Compound & Space group & Functional & Result \\
\hline
TlPdY & P-62m & SCAN & D(E) averaged from about 0.2 eV below to about 0.2 eV above EF 0.655 states/eV per atom \\
Pt4IrNi3 & I4/mmm & WC & D(E) averaged from about 0.2 eV below to about 0.2 eV above EF 1.519 states/eV per atom; spin polarization P close to the Fermi level -41.47 %; maximum site-projected spin moment 0.805 μ_B \\